* Rb2Ag3Cl5 (#12): r2SCAN+rVV10 theoretical least direct gap 2.56 eV
* Na3Cr2US6 (C2/m): r²SCAN formation energy -1.41 eV/atom
* FePd4Zn3 (P4/mmm): r²SCAN field gradient Vzz (Fe) 3.23 ×10²¹ V/m², field gradient's asymmetry (Fe) 0.00
* Ca4SiAs (#123): r²SCAN shear modulus 26.8 GPa, Young's modulus 66.4 GPa, Poisson ratio 0.24, density 2.49 g/cm³, hydrostatic bulk modulus 41.9 GPa, universal anisotropy index 0.58
* Ca2SnSbO6 (#11): r²SCAN theoretical band gap with spin-orbit coupling 0.00 eV
* Rb3MgH5 (#140): r²SCAN energy above hull 15 meV/atom, cohesive energy 2.03 eV/atom, density 2.48 g/cm³
* ReH7C2O5 (#2): r2SCAN+rVV10 electrons per atom (filled shells, Re 5d) 3.9, band centre from the valence band top (filled shells, Re 5d) -4.26 eV, electrons per atom (filled shells, H 1s) 0.7, band centre from the valence band top (filled shells, H 1s) -5.05 eV, electrons per atom (filled shells, C 2p) 3.0, band centre from the valence band top (filled shells, C 2p) -3.87 eV
* Rb2Pu2HfSe6 (#12): r2SCAN+rVV10 electrons per atom (filled shells, Rb 4p) 6.0, band centre from the valence band top (filled shells, Rb 4p) -11.63 eV, electrons per atom (filled shells, Pu 6d) 2.0, electrons per atom (filled shells, Pu 5f) 5.3, band centre from the valence band top (filled shells, Pu 5f) -0.86 eV, electrons per atom (filled shells, Hf 5d) 2.5
* Ca3TaO6 (R-3): r²SCAN field gradient Vzz (Ca) -1.83 ×10²¹ V/m², field gradient's asymmetry (Ca) 0.20, quadrupole coupling size (Ca) 1.81 MHz, highest NQR line (Ca) 0.386 MHz
* SrC2O4·H2O (#2): r2SCAN shifted to the HSE06 gap refractive index at long wavelengths 1.56, electronic permittivity 2.42, refractive index at 589 nm 1.57, birefringence at long wavelengths 0.175, birefringence at 589 nm 0.185, Abbe number 54
* LiCaBO3 (#61): r²SCAN nearest neighbours (B–O) 1.37 Å, nearest neighbours (Li–O) 1.98 Å, nearest neighbours (Ca–O) 2.36 Å
* CePd2Al3 (P6/mmm): r²SCAN magnetic moment 0.00 μB/atom
* BaAgP (#187): r2SCAN+rVV10 shear modulus 35.1 GPa, Young's modulus 87.9 GPa, Poisson ratio 0.25, density 5.93 g/cm³, hydrostatic bulk modulus 57.8 GPa, universal anisotropy index 0.24
* Sc6Ni5Ga (Cmmm): r²SCAN bulk modulus 111 GPa
* TlF4 (#12): r2SCAN+rVV10 volume 15.4 Å³/atom
* Gd2Bi2O7 (#227): r²SCAN sizes of spin moments (with spin-orbit coupling, Gd) 6.85 μB, net spin moment (with spin-orbit coupling) 12.84 μB per formula unit
* Rb4Y3USe8 (#166): r2SCAN+rVV10 mean Bader basin volume (Rb) 28.2 Å³, mean Bader basin volume (Y) 15.5 Å³, mean Bader basin volume (U) 22.6 Å³, mean Bader basin volume (Se) 38.5 Å³
* CaCoGe2 (#63): r²SCAN reflectance (450 nm) 36 %, reflectance (550 nm) 38 %, reflectance (633 nm) 48 %, reflectance (650 nm) 49 %
* 3R-LiTiS2 (R-3m): r²SCAN magnetic moment 0.00 μB/atom
* WFeNi2 (I-4m2): r²SCAN plasma frequency 4.26 eV, rms Fermi velocity 3.02 ×10⁵ m/s, resistivity times mean free path 9.79 ×10⁻¹⁶ Ω m², lowest plasma frequency 4.25 eV, highest plasma frequency 4.27 eV, resistivity times mean free path along best axis 9.27 ×10⁻¹⁶ Ω m²
* Sr3In2(PO4)4 (P21/c): r2SCAN shifted to the HSE06 gap onset of direct absorption at 1 per μm 6.73 eV, theoretical onset above band gap 0.83 eV, onset of direct absorption at 10 per μm 7.41 eV, direct absorption at 589 nm 0.00 per μm, efficiency of an ideal solar cell 0.5 μm thick by direct absorption 0.0 %
* YIrZn11 (#12): r²SCAN nearest neighbours (Ir–Zn) 2.54 Å, nearest neighbours (Zn–Zn) 2.54 Å, nearest neighbours (Y–Zn) 3.11 Å
* YRhPt2Si2 (#164): r²SCAN absorption of a small sphere in water (400 to 700 nm) 20 μm²/μm³, absorption of a small sphere in water (700 to 1350 nm) 4.9 μm²/μm³
* C18H20N4O6 (#2): r2SCAN+rVV10 electrons per atom (filled shells, N 2p) 3.7, band centre from the valence band top (filled shells, N 2p) -4.81 eV